Calculated properties

Formula & Symmetry & Case & Theory & Magnetic moment of Ta (in the lowest state) [μB] \\
\hline
rhodium aluminide & Pm$\bar{3}$m & Ta diffusion by exchange with a vacancy, on Rh's site, paired with a vacancy of Rh & PBEsol on r2SCAN geometries & 0 \\